## missing oxygen atom near the interface of o-Hf0.5Zr0.5O2(100) on a-Al2O3, 1.3 Å into the amorphous Al2O3 from interface 1, total charge 0, reaction: the O vacancy + H2 → 2 H on its cations
RPBE results
remark: one path at one site in one model; the H2 is bound to the site; the reactants have a lower arrangement; not checked against measurements
energy of the initial state relative to the neutral site alone and H2 in the gas: 1.81 eV

## an O vacancy near the interface of HfO2/SiO2 on Si(110), 0.4 Å into the amorphous SiO2 from interface 3, the second interface of SiO2 with HfO2, total charge 0, reaction: Si-Si + H2 → Si-H + H-Si
DFT-r2SCAN results
remark: one path at one site in one model; the reactants have a lower arrangement; not checked against measurements
energy of the initial state relative to the neutral site alone and H2 in the gas: 0.31 eV

## regular Si-O bond adjacent to the SiO2/Si(001) interface, 0.5 Å into the Si from interface 1, total charge 0, reaction: Si-O + H2 → Si-H + H-O
HISS results
remark: one path at one site in one model; not checked against measurements
energy of the initial state relative to the neutral site alone and H2 in the gas: 0.12 eV
energy of the transition state relative to the neutral site alone and H2 in the gas: 2.36 eV
energy of the final state relative to the neutral site alone and H2 in the gas: 1.16 eV

## V_O defect in the interface region of a-ZrO2 on a-Al2O3, 5.2 Å into the amorphous Al2O3 from interface 1, total charge 0, reaction: the O vacancy + H2 → 2 H on its cations
RPBE results
remark: one path at one site in one model; not checked against measurements
energy of the initial state relative to the neutral site alone and H2 in the gas: 1.11 eV
energy of the transition state relative to the neutral site alone and H2 in the gas: 1.72 eV
energy of the final state relative to the neutral site alone and H2 in the gas: -0.03 eV

## O vacancy near the amorphous SiO2/β-Ga2O3(-201) interface, 6.1 Å into the β-Ga2O3 from interface 1, total charge 0, reaction: the O vacancy + H2 → 2 H on its cations
RPBE results
remark: one path at one site in one model; the H2 is bound to the site; the start is hardly a minimum; not checked against measurements
energy of the initial state relative to the neutral site alone and H2 in the gas: 2.24 eV